First-principles data

When the recoil ejection of Zn from the surface of wurtzite ZnO(10-10), initially bare, with O replaced by 2 Cl at 1.5 per nm² (kick along the outward normal to the Zn atom, which has 2 Zn-O and 2 Zn-Cl bonds to the surface and lies 2.85 Å below the highest atom, 1.34 nm² cell at 0 K, one trajectory after a recoil of 13.85 eV, the departing fragment being the kicked atoms with any ligands that hung on them, less any that have broken away) is calculated with r²SCAN molecular dynamics, the force pulling the departing fragment back at t = 8.43 fs is 3.66 eV/Å, the force pulling the departing fragment back at t = 17.53 fs is 2.95 eV/Å, the force pulling the departing fragment back at t = 25.57 fs is 1.25 eV/Å, the force pulling the departing fragment back at t = 35.45 fs is 1.85 eV/Å, the force pulling the departing fragment back at t = 45.85 fs is 2.82 eV/Å and the force pulling the departing fragment back at t = 55.38 fs is 2.12 eV/Å.
We ran PBEsol on Cd substituting for Si in zinc-blende GeSi (modeled as ordered, charge state q = -2) and found that its onsite force constant Φii of the cadmium atom along any direction is 8.9 eV/Å².
When TiI4* dissociation to TiI3* + I* over Al-precovered, Al-terminated Al3Ti(110) (17.1 adatoms/nm²) (surface cell area 1.4 nm²) is calculated with harmonic transition-state theory on RPBE//rev-vdW-DF2 (remark: an adsorbed state may be short-lived; it may split as it lands; the saddle has no imaginary mode on a rigid slab; may be too fast, as any rise to the separated fragments isn't counted), the log10(kf/s⁻¹) at 200 °C is 12.1, the log10(kf/s⁻¹) at 300 °C is 12.1 and the log10(kf/s⁻¹) at 400 °C is 12.1.
When dissociation of adsorbed SiBrCl into SiCl* and Br* on Si-terminated Mo5Si3(110) is calculated with harmonic transition-state theory on RPBE//rev-vdW-DF2, the log10(kf/s⁻¹) at 200 °C is 5.8, the log10(kf/s⁻¹) at 300 °C is 7.0, the log10(kf/s⁻¹) at 400 °C is 7.9 and the log₁₀(k_−1/s⁻¹), reverse step, per site with θ = 1 for each reacting adsorbate, T = 300 °C is 3.9.
When a BaTiO3/BaZrO3 superlattice (perovskite structure, (001) orientation) (2 and 2 cation planes in turn, stress-free, space group Pnc2, pseudocubic axes a ≤ b) is calculated with PBEsol on r²SCAN+rVV10 geometries (remark: not checked against measurements), the mean Born dynamical charge of zirconium in the a direction is 6.20 e, the avg. Zr Born effective charge (BEC, bb component) is 6.20 e, the avg. Zr Born effective charge (BEC, cc component) is 6.54 e, the mean Born dynamical charge of oxygen in the a direction is -2.81 e, the avg. O Born effective charge (BEC, bb component) is -2.81 e and the avg. O Born effective charge (BEC, cc component) is -3.00 e.
We ran PBEsol on HSE06 geometries on an interstitial Cu atom paired with Zr substituting for Hf in monoclinic HfO2 (charge 0, spin 1/2, about C1 symmetry, nucleus: O with 3 Hf at 2.10 to 2.29 Å, 1 Cu at 2.19 Å and 1 Zr at 2.24 Å, 2.24 Å from the atom with the most spin) (remark: this charge is never the stable one) and found that its ¹⁷O isotropic hyperfine coupling constant is -38.8 MHz, its ¹⁷O dipolar hyperfine coupling T (A∥ = a_iso + 2T) is -10.3 MHz, its eQV_zz/h at the ¹⁷O nucleus is 1.33 MHz and its N↑ − N↓ in the atom's Voronoi cell is 0.075 electrons.
When Al(CH3)3_ad → Al(CH3)2_ad + CH3_ad on F-precovered RuAl(100) (Al-term., 14.9 F_ad/nm²) (surface cell area 1.07 nm²) is calculated with harmonic transition-state theory on rev-vdW-DF2 (remark: this method missed its lab check on clean surfaces' barriers; the surface itself rearranges; any barrier to entering the layer is left out), the base-10 logarithm of the reaction probability per incident gas molecule at 300 °C, if not blocked by the layer is -4.5.
We ran PBEsol on HSE06 geometries on Ru substituting for Al in alpha-Al2O3 (charge 0, spin 1/2, about C3 symmetry, nucleus: Al with 6 O at 1.85 to 1.99 Å, 3.54 Å from the atom with the most spin, mean of 3 alike) and found that its quadrupole coupling constant CQ(²⁷Al) is -3.11 MHz and its N↑ − N↓ in the atom's Voronoi cell is 0.002 electrons.
When interstitial H in amorphous In-Mg oxide (In:Mg = 5:1) (charge -1, with H bonded to In at 1.79 Å, and 2.32 Å from the nearest O) is calculated with r2SCAN (remark: a learned potential made the glass; this method's wavenumbers just missed their lab check), the highest H vibrational frequency in the harmonic approximation is 1585 cm^-1 and the Bader charge of H is -0.43 e.
We ran r2SCAN on Fe migration by the vacancy mechanism in TaC (Fm-3m) (on C's site, paired with a vacancy of C) and found that its Bader charge of Fe in the lowest-energy configuration is -1.34 e, its magnetic moment of Fe in the lowest-energy state is 0 Bohr magnetons, its defect relaxation volume in the ground state is 6.5 Å³ and its shortest Fe–Ta interatomic distance in the most stable configuration is 2.31 Å.
We ran r²SCAN+rVV10 on the Sb_n cluster (n = 4) adsorbed on a 1T-phase HfS2 monolayer (most favorable stacked or standing-up configuration) and found that its minimum Sb-Sb interatomic distance in the cluster is 2.82 Å, its minimum distance to surface S atoms is 3.79 Å, its cluster net charge from Bader analysis is 0.11 e, its total Hirshfeld spin moment of the cluster is 0.0 Bohr magnetons and its binding energy of the cluster to the surface, relative to the free cluster in the same frozen geometry (positive if bound) is 0.51 eV.
We ran r2SCAN on a vacant Al site paired with O substituting for As in zinc-blende AlAs (F-43m) (charge -2, C3v symmetry, local vibrational mode: the 3rd highest of 4, in a phonon gap) and found that its mode kinetic energy fraction on the 3rd-largest contributor of 3 nearby As atoms is 0.06 and its displacement angle θ relative to ⟨111⟩ (defect O) is 1 deg.
When a vacant O site paired with Si substituting for Hf in ZrHfO4 (Pc) (2Hf+1Zr-coordinated O site (mean 2.11 Å), net spin polarization 0 μB in the 0 charge state and 1 μB in the -1 charge state, 0 state taken in its metastable configuration) is calculated with HSE06 (remark: such energies were too low in their lab check), the vertical electron photoionization energy of the defect in charge state -1 is 2.03 eV.
When gaseous Al(CF3)Cl2 (name: dichloro(trifluoromethyl)aluminium) is calculated with binary-encounter-Bethe (BEB) theory on Hartree-Fock orbitals with an ωB97M-V threshold (remark: this method missed its lab check), the maximum of the total ionization cross section σ_ion(E) for electron collisions is 11.9 Å².
We ran PBEsol on r²SCAN+rVV10 geometries on a Pca2_1 ZrO2 (001) slab in vacuum (12 cation layers) (polar axis along c, 1×2 supercell, 1 O²⁻ transferred from the negative to the positive surface per 53 Å²) (remark: not checked against measurements) and found that its vacuum level offset ΔE_vac (positive polar face minus negative polar face) is -0.20 eV.
When an O atom (bonded to 2 Ga and 2 Zn; 3.15 Å from the defect) at an O vacancy holding one H (charge -1; as H on metal; the missing O was bonded to 1 In, 1 Ga and 1 Zn; nearest metals Ga at 1.6 Å, Zn at 1.7 Å, In at 2.5 Å, Zn at 3.2 Å and Ga at 3.2 Å) in non-crystalline In–Ga–Zn oxide with [In]:[Ga]:[Zn] = 1:2:1 is calculated with r2SCAN (remark: such values missed their lab check; a learned potential made the glass; metals trap two of the electrons, and in HSE06 such forms are almost never as stable as charge +1), the C_Q (e²qQ/h) of ¹⁷O is 2.92 MHz and the quadrupolar asymmetry parameter ηQ is 0.62.